When Ir<sub>3</sub>Sn (P4/mmm) is calculated with DFT-PBEsol, the V/N is 15.3 Å³/atom.

We ran DFT-HSE06 on Ag3ZrSe4 (Fmm2) and found that its V/N is 27.8 Å³/atom.